ZnSO4·H2O (C2/c, monoclinic), (010)-oriented surface, outermost layer 2 O, subsurface 2 H, from the bulk band edges by DFT-HSE06 -> ionization energy 9.5 eV
Sc3Sb2Se (Immm, orthorhombic), (011)-oriented surface, outermost layer half a layer of Se, subsurface Sc by DFT-r2SCAN -> work function 3.7 eV
SiSe (silicon monoselenide) (Imma, orthorhombic) by DFT-HSE06 -> computed layer band gap 0.85 eV
CuAlSnSe4 (I-4, tetragonal), Al on the Sn site by r2SCAN+rVV10 with HSE06 band edges -> transition level above valence band (0/-1) 0.07 eV, transition level below conduction band (0/-1) 1.52 eV
LiMg4Os2H13 (P63/mmc), self-trapped electron by DFT-r2SCAN (remark: no self-trapped carrier was found) -> trapping energy 0.00 eV
perovskite MnVO3 (Pnma), (100) surface, ending in 2 O over MnO by DFT-r2SCAN -> outer atoms move out from slab middle (O) -0.04 Å
LaY0.75In0.25O3 (Pnma), random alloy by DFT-r2SCAN -> formation energy -3.5 eV/atom
SrMgF4 (strontium magnesium tetrafluoride) (Cmcm, orthorhombic), (010)-oriented surface, outermost layer 2 F, subsurface Sr, from the bulk band edges by DFT-r2SCAN -> ionization energy 9.2 eV
Na2PdO3 (C2/m, monoclinic), (10-1)-oriented surface, outermost layer O, subsurface Na2PdO, from the bulk band edges by DFT-r2SCAN -> ionization energy 4.8 eV
SnSb2Te4 (R-3m, rhombohedral), neutral vacant Sn site, under tin-rich conditions by r2SCAN+rVV10 -> formation energy 0.4 eV
PbSb2Te4 (R-3m), (10-110) surface, ending in Te over Sb by r2SCAN+rVV10 -> computed gap at face 0.48 eV
Cu2CdSiTe2Se2 (Fmm2, orthorhombic), (113)-oriented surface, outermost layer Te, subsurface Si, from the bulk band edges by DFT-HSE06 -> electron affinity 4.0 eV